First-principles data

Formula  Case  Method  Remark  Result
cleavage of the Si–N bond of the silicon nitride cluster model Si(OH)₂F-NHSiH₃ by HF in aqueous solution  3 extra explicit H2O, [etchant] = 1 M, associative pathway  DLPNO-CCSD(T)/CBS//B3LYP-D4 plus ωB97M-V/SMD solvation  this method missed its lab check; the change with temperature is unreliable; ωB97M-V's Si-N barriers are far below those from measured etch rates  log₁₀(k_TST/s⁻¹) per bond (80 °C, [etchant] = 1 M) 3.6
aqueous Si–O hydrolysis (cluster: Si(OH)₃-OSi(OH)F₂, model for: SiO₂, reagent: H2O, assisting species: H₃PO₄)  3 extra explicit H2O, [etchant] = 1 M, associative pathway  r2SCAN-D4/SMD//B3LYP-D4  this method missed its lab check; the change with temperature is unreliable  log₁₀(k_TST/s⁻¹) per bond (80 °C, [etchant] = 1 M) 1.8; log₁₀(k_TST/s⁻¹) per bond (160 °C, [etchant] = 1 M) 1.8
reaction of the OH⁻ ion with Ge(SiH₃)₃-H (a cluster model of SiGe) in water that breaks the Ge-H bond  3 additional explicit water molecules, 1 M etchant, direct pathway without adduct formation  ωB97M-V/C-PCM//B3LYP-D4  this method missed its lab check; the change with temperature is unreliable; ωB97M-V's barriers for Ge and SiGe are far above those from measured etch rates  log₁₀(k_TST/s⁻¹) per bond (80 °C, [etchant] = 1 M) -7.4
aqueous oxidation of the Si-B bond of Si(OH)3-BH3⁻ (a cluster model of boron-doped silicon) by peracetic acid  one-step oxidation, [etchant] = 1 M, 3 extra explicit H2O  ωB97M-V/C-PCM//B3LYP-D4  this method missed its lab check; the change with temperature is unreliable  log₁₀(k_TST/s⁻¹) per bond (80 °C, [etchant] = 1 M) -4.1
oxidation of the Ge–Ge bond in the germanium cluster model GeHF₂–GeH₃ by HO₂⁻ in aqueous solution  1 M etchant, +3 explicit H2O, multi-step oxidation  LC-ωPBE-D3(BJ)/SMD//B3LYP-D4  this method missed its lab check; the change with temperature is unreliable; ωB97M-V's barriers for Ge and SiGe are far above those from measured etch rates  log₁₀(k_TST/s⁻¹) per bond (80 °C, [etchant] = 1 M) -5.8
Si-C bond breaking in the Si(CH₂SiH₃)(OH)₂-CH₂SiH₃ model cluster for SiC or SiCO (etchant: HF, solvent: water)  dissociative route in 1 M etchant with 3 extra explicit solvent waters  PBE0-D3(BJ)/SMD//B3LYP-D4  this method missed its lab check; the change with temperature is unreliable  log₁₀(k_TST/s⁻¹) per bond (80 °C, [etchant] = 1 M) -9.7
Si–O bond cleavage in Si(OH)₃-OGe(OH)₃ (a cluster model of SiGe oxide) by aqueous OH⁻  3 extra explicit H2O, [etchant] = 1 M, associative pathway  PBE0-D3(BJ)/SMD//B3LYP-D4  this method missed its lab check; the change with temperature is unreliable  log₁₀(k_TST/s⁻¹) per bond (80 °C, [etchant] = 1 M) 4.8
the aqueous cleavage of the Ti-O bond of Ti(OH)3-OSi(OH)3 (a cluster model of a silicate of Ti) by OH⁻  3 further explicit waters, etchant at 1 mol/L, hydrolysis  ωB97M-V/C-PCM//B3LYP-D4  this method missed its lab check; the change with temperature is unreliable; the vibrations don't confirm a saddle; the metal has fewer neighbors than in many solids, so may react far more easily than its film; the metal may hold too few waters; ωB97M-V's barriers on metals are below measured ones; forms with a further bridge, which can be much lower, were left out  log₁₀(k_TST/s⁻¹) per bond (80 °C, [etchant] = 1 M) 6.3